DFT results

Task: estimate the r2SCAN meta-GGA result for Zr5BiAs2 in I4/mcm, tetragonal.
Answer: spectral width of the indefinite-permittivity range 0.00 eV and interband ε2 averaged over 800–2500 nm 40

Q: What does r2SCAN meta-GGA give for LaPt4B in P6/mmm, hexagonal?
A: The spectral width of the indefinite-permittivity range is 0.00 eV and the interband ε2 averaged over 800–2500 nm is 38.

Q: What does r2SCAN meta-GGA give for Rh2AuIn4 in R-3m, rhombohedral?
A: The spectral width of the indefinite-permittivity range is 0.00 eV and the interband ε2 averaged over 800–2500 nm is 41.

Task: estimate the r2SCAN meta-GGA result for Ca2PdCu3P4 in P-4m2.
Answer: spectral width of the indefinite-permittivity range 0.00 eV and interband ε2 averaged over 800–2500 nm 29

Task: estimate the r2SCAN meta-GGA result for CaSc3Zr2N6 in C2/m.
Answer: spectral width of the indefinite-permittivity range 0.00 eV and interband ε2 averaged over 800–2500 nm 1.3

Task: estimate the r2SCAN meta-GGA result for BaMg2Ag in R3m.
Answer: spectral width of the indefinite-permittivity range 0.00 eV and interband ε2 averaged over 800–2500 nm 29

Q: What does r2SCAN meta-GGA give for LaSc2Au4Zn in R-3m, rhombohedral?
A: The spectral width of the indefinite-permittivity range is 0.00 eV and the interband ε2 averaged over 800–2500 nm is 50.

Q: What does r2SCAN meta-GGA give for Ag3ZnAl2 in Pmmn, orthorhombic?
A: The spectral width of the indefinite-permittivity range is 0.00 eV and the interband ε2 averaged over 800–2500 nm is 32.

Task: estimate the r2SCAN meta-GGA result for Mg14AgAl in P4/mmm.
Answer: spectral width of the indefinite-permittivity range 0.00 eV and interband ε2 averaged over 800–2500 nm 60

Q: What does r2SCAN meta-GGA give for Hf2Co2Al in Immm, orthorhombic?
A: The spectral width of the indefinite-permittivity range is 0.00 eV and the interband ε2 averaged over 800–2500 nm is 36.

Q: What does r2SCAN meta-GGA give for InHfS2 in R-3m, rhombohedral?
A: The spectral width of the indefinite-permittivity range is 1.12 eV and the interband ε2 averaged over 800–2500 nm is 14.

Task: estimate the r2SCAN meta-GGA result for Zn5Ga2Al2 in Imma, orthorhombic.
Answer: spectral width of the indefinite-permittivity range 0.00 eV and interband ε2 averaged over 800–2500 nm 95

Q: What does r2SCAN meta-GGA give for V4InC3 in P63/mmc, hexagonal?
A: The spectral width of the indefinite-permittivity range is 0.00 eV and the interband ε2 averaged over 800–2500 nm is 37.

Task: estimate the r2SCAN meta-GGA result for Li2MgPt2Si2 in R-3m, rhombohedral.
Answer: spectral width of the indefinite-permittivity range 0.44 eV and interband ε2 averaged over 800–2500 nm 14

Task: estimate the r2SCAN meta-GGA result for BaIrIn2 in Cmcm, orthorhombic.
Answer: spectral width of the indefinite-permittivity range 0.00 eV and interband ε2 averaged over 800–2500 nm 30

Task: estimate the r2SCAN meta-GGA result for CaAg2Al5 in Immm, orthorhombic.
Answer: spectral width of the indefinite-permittivity range 0.00 eV and interband ε2 averaged over 800–2500 nm 24

Q: What does r2SCAN meta-GGA give for TmPd2Si2 in I4/mmm, tetragonal?
A: The spectral width of the indefinite-permittivity range is 0.00 eV and the interband ε2 averaged over 800–2500 nm is 27.

Task: estimate the r2SCAN meta-GGA result for Ta4Mo3Cr in P4/mmm, tetragonal.
Answer: spectral width of the indefinite-permittivity range 0.00 eV and interband ε2 averaged over 800–2500 nm 35

Task: estimate the r2SCAN meta-GGA result for Hf2Ta2Al3 in P6/mmm.
Answer: spectral width of the indefinite-permittivity range 0.00 eV and interband ε2 averaged over 800–2500 nm 47

Task: estimate the r2SCAN meta-GGA result for Mg6In5Al in Immm, orthorhombic.
Answer: spectral width of the indefinite-permittivity range 0.00 eV and interband ε2 averaged over 800–2500 nm 20

Q: What does r2SCAN meta-GGA give for LaAu3Ga2 in C2/m, monoclinic?
A: The spectral width of the indefinite-permittivity range is 0.00 eV and the interband ε2 averaged over 800–2500 nm is 44.

Q: What does r2SCAN+rVV10 give for Ni2RhTe6 in P-31m, trigonal?
A: The spectral width of the indefinite-permittivity range is 0.00 eV and the interband ε2 averaged over 800–2500 nm is 35.

Task: estimate the r2SCAN+rVV10 result for Y6Bi2SbTe3 in C2/m.
Answer: spectral width of the indefinite-permittivity range 0.00 eV and interband ε2 averaged over 800–2500 nm 1.8

Task: estimate the r2SCAN meta-GGA result for NiPdZn4 in C2/m, monoclinic.
Answer: spectral width of the indefinite-permittivity range 0.00 eV and interband ε2 averaged over 800–2500 nm 21